Calculated properties

With DFT-PBEsol, we obtain for a random distribution of interstitial oxygen in titanium silicide (TiSi2) in Cmcm, No. 63 (6.1 per 100 lattice sites, begun on the site that a later DFT search found) a r.m.s. atomic displacement √⟨u²⟩ relative to the lattice sites of 0.13 angstrom, a maximum principal strain relative to the perfect crystal at equal volume, in any cell, ±2 percentage points of 0.8 %, a mean number of silicon neighbours around an interstitial of 2 and a mean number of titanium neighbours around an interstitial of 2.

With DFT-PBEsol, we obtain for a random distribution of F on the N sublattice of titanium nitride (TiN) in Fm-3m, No. 225 (concentration 6% on the nitrogen sublattice, 2.9 per 100 sites overall) a r.m.s. atomic displacement √⟨u²⟩ relative to the lattice sites of 0.08 angstrom and a maximum principal strain relative to the perfect crystal at equal volume, in any cell, ±2 percentage points of 0.1 %.

Calculations on randomly placed Mo atoms on Si sites in MoSi2 in I4/mmm (12.2 per 100 lattice sites, or 18% of the Si sites, begun with parallel moments) with DFT-PBEsol (remark: a cell changed shape, which a film might not allow; relaxed without spin) yield a r.m.s. atomic displacement √⟨u²⟩ relative to the lattice sites of 0.18 angstrom and a maximum principal strain relative to the perfect crystal at equal volume, in any cell, ±2 percentage points of 3.3 %.

Calculations on a random distribution of Rh on the Ir sublattice of Ir in Fm-3m, No. 225 (5.8 for every 100 atomic sites of the perfect crystal) with DFT-PBEsol yield a r.m.s. atomic displacement √⟨u²⟩ relative to the lattice sites of 0.00 angstrom and a maximum principal strain relative to the perfect crystal at equal volume, in any cell, ±2 percentage points of 0.0 %.

With DFT-PBEsol, we obtain for randomly placed Zr atoms on Rh sites in Rh in Fm-3m (2.9 per 100 lattice sites) a r.m.s. atomic displacement √⟨u²⟩ relative to the lattice sites of 0.04 angstrom and a maximum principal strain relative to the perfect crystal at equal volume, in any cell, ±2 percentage points of 0.1 %.

Calculations on randomly placed Si vacancies in Co2Si in Pnma (12.0 per 100 lattice sites, or 36% of the Si sites, begun with parallel moments) with DFT-PBEsol (remark: the lattice partly rebuilt itself on relaxing; a cell changed shape, which a film might not allow; not fully relaxed) yield a r.m.s. atomic displacement √⟨u²⟩ relative to the lattice sites of 0.72 angstrom and a maximum principal strain relative to the perfect crystal at equal volume, in any cell, ±2 percentage points of 5.6 %.

With DFT-PBEsol, we obtain for a random distribution of Ti on the Al sublattice of intermetallic CuAl2 in I4/mcm, No. 140 (concentration 18% on the aluminum sublattice, 11.9 per 100 sites overall) a r.m.s. atomic displacement √⟨u²⟩ relative to the lattice sites of 0.15 angstrom and a maximum principal strain relative to the perfect crystal at equal volume, in any cell, ±2 percentage points of 1.2 %.

Calculations on anti-site disordering in intermetallic Ni3Al in Pm-3m, No. 221 (S = 0.49, where S = 1 is full order and S = 0 a random alloy, magnetic moments started ferromagnetic) with DFT-PBEsol yield a r.m.s. atomic displacement √⟨u²⟩ relative to the lattice sites of 0.10 angstrom and a maximum principal strain relative to the perfect crystal at equal volume, in any cell, ±2 percentage points of 1.5 %.

Calculations on a random distribution of interstitial oxygen in intermetallic CoAl in Pm-3m, No. 221 (2.8 defects per 100 lattice sites, initialized ferromagnetically) with DFT-PBEsol (remark: the interstitials may not be on their most stable site) yield a r.m.s. atomic displacement √⟨u²⟩ relative to the lattice sites of 0.11 angstrom, a maximum principal strain relative to the perfect crystal at equal volume, in any cell, ±2 percentage points of 0.7 %, a mean number of aluminum neighbours around an interstitial of 3.6 and a mean number of cobalt neighbours around an interstitial of 2.

With DFT-PBEsol, we obtain for a random distribution of Mn on the Ru sublattice of Ru in P63/mmc, No. 194 (12.0 defects per 100 lattice sites, initialized ferromagnetically) a r.m.s. atomic displacement √⟨u²⟩ relative to the lattice sites of 0.04 angstrom and a maximum principal strain relative to the perfect crystal at equal volume, in any cell, ±2 percentage points of 0.1 %.

With DFT-PBEsol, we obtain for a random distribution of W on the Mo sublattice of Mo in Im-3m, No. 229 (6.0 for every 100 atomic sites of the perfect crystal) a r.m.s. atomic displacement √⟨u²⟩ relative to the lattice sites of 0.00 angstrom and a maximum principal strain relative to the perfect crystal at equal volume, in any cell, ±2 percentage points of 0.1 %.

With DFT-PBEsol, we obtain for a random distribution of Cu on the Ni sublattice of nickel silicide (NiSi) in Pnma, No. 62 (concentration 6% on the nickel sublattice, 3.1 per 100 sites overall) a r.m.s. atomic displacement √⟨u²⟩ relative to the lattice sites of 0.04 angstrom and a maximum principal strain relative to the perfect crystal at equal volume, in any cell, ±2 percentage points of 2.3 %.